Relaxed structures from a DFT study of the reaction PH2C(CH3)3(g) → PHC(CH3)3* + H* (dissociative adsorption; PHC(CH3)3 goes to the In atom and H to the P atom) at two bonded surface atoms (bare In and bare P) on clean InP(111)A-2×2

They can include metastable forms and reference structures, such as a clean host or a free molecule. Learned potentials proposed many of the starting structures, and made any amorphous part.

A slab (C4H20In45P49), relaxed in r2SCAN+rVV10 with the first 33 atoms held:
118
Lattice="14.4172 0 0 7.2086 12.4857 0 0 0 30" pbc="T T F"
H 7.209 0 6
H 3.604 2.081 6
H 10.813 2.081 6
H 14.417 4.162 6
H 3.604 6.243 6
H 10.813 6.243 6
H 7.209 8.324 6
H 10.813 10.405 6
H 18.022 10.405 6
P 0 0 7.43
P 7.209 0 7.43
P 3.604 2.081 7.43
P 10.813 2.081 7.43
P 7.209 4.162 7.43
P 14.417 4.162 7.43
P 3.604 6.243 7.43
P 10.813 6.243 7.43
P 7.209 8.324 7.43
P 14.417 8.324 7.43
P 10.813 10.405 7.43
P 18.022 10.405 7.43
In 2.403 0 8.28
In 9.611 0 8.28
In 6.007 2.081 8.28
In 13.216 2.081 8.28
In 2.403 4.162 8.28
In 9.611 4.162 8.28
In 6.007 6.243 8.28
In 13.216 6.243 8.28
In 9.611 8.324 8.28
In 16.82 8.324 8.28
In 6.007 10.405 8.28
In 13.216 10.405 8.28
P 9.612 0.003 10.799
P 5.977 2.033 10.836
P 13.189 2.134 10.833
P 2.403 4.164 10.799
P 9.669 4.164 10.833
P 13.187 6.194 10.835
P 5.979 6.295 10.834
P 9.612 8.324 10.799
P 16.878 8.325 10.834
P 5.978 10.356 10.836
P 13.187 10.455 10.835
P 9.671 12.484 10.833
In 12.038 0.004 11.627
In 1.193 2.06 11.627
In 8.399 2.104 11.629
In 4.828 4.165 11.632
In 8.399 6.225 11.633
In 15.607 6.264 11.632
In 12.036 8.324 11.634
In 8.4 10.425 11.631
In 15.608 10.387 11.63
In 4.807 0 11.815
In 12.013 4.164 11.814
In 4.805 8.324 11.815
P 12.008 0.006 14.183
P 8.415 2.075 14.186
P 15.625 2.097 14.178
P 4.795 4.167 14.19
P 15.62 6.232 14.187
P 8.428 6.255 14.186
P 12.002 8.322 14.19
P 8.418 10.395 14.188
P 15.625 10.414 14.184
P 4.805 0.002 14.341
P 12.009 4.162 14.336
P 4.805 8.324 14.342
In 0.007 0.006 14.998
In 7.212 4.171 15.003
In 14.415 8.322 15.008
In 7.256 0.001 15.126
In 10.79 2.045 15.132
In 3.578 2.123 15.129
In 14.449 4.164 15.134
In 17.992 6.205 15.135
In 7.257 8.32 15.128
In 10.794 10.365 15.135
In 18.003 10.45 15.121
In 10.803 6.278 15.156
P 0.008 0.006 17.603
P 7.212 4.17 17.608
P 14.431 8.344 17.596
P 7.521 0.014 17.714
P 10.662 1.824 17.72
P 3.461 2.349 17.718
P 14.722 4.15 17.688
P 17.869 6.008 17.73
P 10.669 6.504 17.719
P 7.516 8.328 17.716
P 10.676 10.153 17.727
P 17.887 10.691 17.709
In 2.591 0.007 17.782
In 5.923 1.932 17.776
In 13.126 2.242 17.773
In 9.801 4.171 17.784
In 5.92 6.406 17.785
In 17.012 8.357 17.768
In 5.929 10.255 17.773
In 13.14 10.574 17.779
In 13.151 6.104 17.988
H 15.87 5.064 20.311
H 15.721 7.596 20.408
P 13.187 6.206 20.738
H 12.476 5.121 21.303
H 12.425 7.246 21.321
C 15.588 5.025 21.365
H 15.07 4.079 21.541
C 15.473 7.528 21.469
H 14.885 8.408 21.739
C 14.731 6.225 21.777
H 16.505 5.02 21.961
H 16.407 7.555 22.038
C 14.378 6.151 23.262
H 13.851 5.226 23.502
H 13.755 6.993 23.571
H 15.297 6.178 23.855

A slab (C4H20In45P49), relaxed in r2SCAN+rVV10 with the first 33 atoms held:
118
Lattice="14.4172 0 0 7.2086 12.4857 0 0 0 30" pbc="T T F"
H 7.209 0 6
H 3.604 2.081 6
H 10.813 2.081 6
H 14.417 4.162 6
H 3.604 6.243 6
H 10.813 6.243 6
H 7.209 8.324 6
H 10.813 10.405 6
H 18.022 10.405 6
P 0 0 7.43
P 7.209 0 7.43
P 3.604 2.081 7.43
P 10.813 2.081 7.43
P 7.209 4.162 7.43
P 14.417 4.162 7.43
P 3.604 6.243 7.43
P 10.813 6.243 7.43
P 7.209 8.324 7.43
P 14.417 8.324 7.43
P 10.813 10.405 7.43
P 18.022 10.405 7.43
In 2.403 0 8.28
In 9.611 0 8.28
In 6.007 2.081 8.28
In 13.216 2.081 8.28
In 2.403 4.162 8.28
In 9.611 4.162 8.28
In 6.007 6.243 8.28
In 13.216 6.243 8.28
In 9.611 8.324 8.28
In 16.82 8.324 8.28
In 6.007 10.405 8.28
In 13.216 10.405 8.28
P 2.461 -0.001 10.833
P 9.61 0 10.799
P 5.977 2.033 10.835
P 13.187 2.132 10.833
P 9.67 4.163 10.834
P 16.818 4.163 10.799
P 13.186 6.192 10.835
P 5.977 6.294 10.833
P 9.612 8.323 10.799
P 16.877 8.323 10.836
P 20.394 10.355 10.835
P 13.187 10.454 10.835
In 12.036 0.002 11.629
In 1.191 2.06 11.628
In 8.399 2.102 11.629
In 4.826 4.164 11.63
In 8.397 6.223 11.63
In 15.606 6.263 11.635
In 12.037 8.323 11.633
In 8.398 10.424 11.628
In 15.607 10.385 11.632
In 4.806 0 11.812
In 12.014 4.162 11.816
In 4.805 8.323 11.815
P 12.002 0.002 14.185
P 8.415 2.075 14.186
P 15.621 2.096 14.18
P 4.792 4.166 14.188
P 15.619 6.231 14.191
P 8.423 6.253 14.182
P 12.002 8.322 14.189
P 8.413 10.395 14.185
P 15.622 10.41 14.187
P 4.806 0.002 14.337
P 12.014 4.16 14.339
P 4.806 8.323 14.341
In 0.002 0.004 14.998
In 7.208 4.169 15
In 14.413 8.318 15.017
In 7.256 0 15.125
In 10.79 2.044 15.133
In 3.577 2.121 15.125
In 14.454 4.164 15.148
In 17.993 6.207 15.135
In 10.8 6.276 15.143
In 7.257 8.319 15.129
In 10.79 10.367 15.123
In 17.999 10.445 15.127
P 14.415 0.002 17.603
P 7.204 4.168 17.606
P 14.416 8.335 17.608
P 7.516 0.013 17.714
P 10.66 1.822 17.722
P 3.454 2.35 17.713
P 14.724 4.149 17.707
P 17.865 5.998 17.726
P 10.659 6.498 17.703
P 7.512 8.325 17.719
P 10.669 10.162 17.71
P 17.877 10.677 17.714
In 2.579 0.012 17.776
In 5.915 1.929 17.774
In 13.125 2.243 17.78
In 9.79 4.165 17.779
In 5.913 6.405 17.783
In 16.995 8.342 17.783
In 5.92 10.248 17.776
In 13.136 10.574 17.774
In 13.133 6.087 17.994
H 11.775 8.638 20.086
P 13.37 6.258 20.731
H 10.474 6.591 20.676
H 14.646 6.722 21.122
C 12.18 8.694 21.099
H 13.169 9.159 21.06
H 13.38 5.046 21.461
C 10.843 6.662 21.702
H 11.524 9.347 21.682
C 12.23 7.31 21.754
H 10.847 5.664 22.147
H 10.139 7.279 22.267
C 12.726 7.409 23.195
H 13.71 7.877 23.249
H 12.785 6.427 23.669
H 12.03 8.021 23.776

A slab (C4H20In45P49), relaxed in r2SCAN+rVV10 with the first 33 atoms held:
118
Lattice="14.4172 0 0 7.2086 12.4857 0 0 0 30" pbc="T T F"
H 7.209 0 6
H 3.604 2.081 6
H 10.813 2.081 6
H 14.417 4.162 6
H 3.604 6.243 6
H 10.813 6.243 6
H 7.209 8.324 6
H 10.813 10.405 6
H 18.022 10.405 6
P 0 0 7.43
P 7.209 0 7.43
P 3.604 2.081 7.43
P 10.813 2.081 7.43
P 7.209 4.162 7.43
P 14.417 4.162 7.43
P 3.604 6.243 7.43
P 10.813 6.243 7.43
P 7.209 8.324 7.43
P 14.417 8.324 7.43
P 10.813 10.405 7.43
P 18.022 10.405 7.43
In 2.403 0 8.28
In 9.611 0 8.28
In 6.007 2.081 8.28
In 13.216 2.081 8.28
In 2.403 4.162 8.28
In 9.611 4.162 8.28
In 6.007 6.243 8.28
In 13.216 6.243 8.28
In 9.611 8.324 8.28
In 16.82 8.324 8.28
In 6.007 10.405 8.28
In 13.216 10.405 8.28
P 9.611 0.001 10.799
P 5.978 2.03 10.835
P 13.185 2.13 10.834
P 9.669 4.162 10.835
P 16.818 4.161 10.799
P 13.185 6.192 10.834
P 5.978 6.292 10.835
P 9.611 8.323 10.799
P 16.878 8.324 10.835
P 5.978 10.353 10.834
P 13.187 10.456 10.833
P 9.669 12.484 10.836
In 1.188 2.06 11.628
In 8.399 2.1 11.634
In 4.827 4.161 11.629
In 8.399 6.222 11.634
In 15.605 6.262 11.628
In 12.038 8.325 11.628
In 8.398 10.422 11.631
In 15.607 10.386 11.63
In 19.246 12.484 11.631
In 4.806 -0.001 11.814
In 12.014 4.16 11.817
In 4.806 8.323 11.814
P 11.997 0.007 14.184
P 1.204 2.087 14.185
P 8.419 2.072 14.19
P 4.794 4.161 14.183
P 8.419 6.249 14.19
P 15.621 6.234 14.184
P 11.999 8.318 14.18
P 8.414 10.391 14.189
P 15.624 10.416 14.187
P 12.017 4.158 14.34
P 4.807 8.323 14.34
P 12.014 12.483 14.34
In 7.21 4.16 15.007
In 14.411 8.326 14.997
In 21.618 12.482 15
In 7.254 0.003 15.134
In 3.58 2.119 15.125
In 14.463 4.16 15.131
In 17.996 6.202 15.125
In 10.793 6.27 15.143
In 7.255 8.317 15.136
In 10.792 10.36 15.127
In 18.002 10.447 15.127
In 10.788 2.051 15.153
P 7.187 4.161 17.597
P 14.414 8.328 17.603
P 21.621 12.482 17.605
P 7.497 0.007 17.725
P 10.664 1.825 17.714
P 3.438 2.339 17.713
P 14.717 4.159 17.72
P 17.851 5.982 17.712
P 10.673 6.513 17.703
P 7.496 8.312 17.729
P 10.656 10.141 17.717
P 17.868 10.667 17.716
In 5.899 1.928 17.78
In 13.119 2.234 17.773
In 13.127 6.088 17.766
In 5.896 6.39 17.78
In 16.997 8.327 17.773
In 20.329 10.244 17.782
In 13.118 10.563 17.781
In 9.787 12.481 17.775
In 9.768 4.173 17.982
H 12.317 4.027 20.331
P 9.405 4.112 20.706
H 11.253 6.319 20.711
H 8.986 2.841 21.163
H 11.851 2.64 21.329
C 12.037 3.717 21.342
H 8.359 4.88 21.268
C 11.084 6.005 21.744
C 10.821 4.5 21.847
H 12.892 3.907 21.996
H 10.247 6.586 22.138
H 11.974 6.256 22.328
C 10.493 4.109 23.287
H 10.316 3.036 23.38
H 9.61 4.636 23.653
H 11.334 4.37 23.936
